| crystal | space group | method | near-Fermi-level density of states (DOS, window half-width ≈ 0.4 eV) [states/eV per atom] |
|---|---|---|---|
| Zr4Ag3Pd5Sn4 | #215 | PBEsol+SOC | 0.359 |